Simulation summary

Co6PtNi [P-6m2], +1.6% uniaxial strain along [0001], other dimensions held by EAM (force field) -> ΔE vs. the undeformed cell 3.135 meV per atom, axial stress under uniaxial loading (tensile positive) 5.387 GPa
In5BN4P2 [P3m1, no. 156], -2% (0001) biaxial strain by GGA-PBEsol -> ΔE vs. the undeformed cell 9.148 meV per atom, mean in-plane stress σ∥ (positive = tensile) -4.526 GPa
2H delafossite CuInO2, +0.8% (11-20) biaxial strain by PET-MAD-S 1.6 (machine-learned potential) -> ΔE vs. the undeformed cell 1.438 meV per atom, mean in-plane stress σ∥ (positive = tensile) 2.097 GPa
ZrTiO4 [Cmmm], +0.75% uniaxial strain along [001] by GGA-PBE -> ΔE vs. the undeformed cell 0.652 meV per atom, axial stress under uniaxial loading (tensile positive) 2.456 GPa